r2SCAN run on Pd20In4B3 in P-3m1, no. 164 finished: volume = 15 Å³ per atom
r2SCAN run on HgMo3Te3 in P63/m, no. 176 finished: largest atomic moment = 0.04 μB, magnetisation = 0.02 T, size of the spin polarisation at Fermi level = 13 %
r2SCAN+rVV10 run on Cs4Bi2O5 in C2/m, no. 12 finished: magnetic moment = 0.0 μB per atom
HSE06 run on Er2CdS4 in Fd-3m, no. 227 (remark: 4f levels left out) finished: calculated band gap = 2.1 eV; vs expt.: optical gap 1.8 eV (spinel, approximate, optical absorption)
r2SCAN+rVV10 run on Al2Si7C7N2 in P3m1, no. 156 finished: volume = 10 Å³ per atom
HSE06 run on Sn2GeO6 in P21/c, no. 14 finished: formation energy = -1.7 eV per atom
r2SCAN run on (001)-oriented Ta2FeOsAl2 surface in P4/mmm, no. 123 finished: surface energy = 2.1 J/m²
r2SCAN+U run on PdTi11O24 in P2, no. 3 finished: bulk modulus = 229 GPa
r2SCAN+rVV10 run on Zn2In2Te5 in C2, no. 5 finished: shear modulus = 18 GPa, Young's modulus = 46 GPa
HSE06 run on AlSiO2(AsO4) in P212121, no. 19 finished: calculated band gap = 6.5 eV
r2SCAN+rVV10 run on Cs12LiAg5BiTa5Te20Se4 in F222, no. 22 finished: density = 5.39 g/cm³, energy above competing phases = 45 meV/atom, cohesive energy = 3.57 eV/atom
HSE06 run on K8FeSb7S16 in P-1, no. 2 finished: calculated band gap = 2.0 eV
r2SCAN run on Bi2CdO6 in P-31m, element: O finished: energy of a vacancy of O in a face = 0.79 eV
r2SCAN run on CuSb in P21/m, no. 11 finished: formation energy = 0.1 eV per atom
r2SCAN+U run on Cu2Be3O5 in I-4m2, no. 119 finished: shear modulus = 76 GPa, Young's modulus = 202 GPa
r2SCAN run on CsY2Au6 in P6/mmm, no. 191 finished: formation energy = -0.7 eV per atom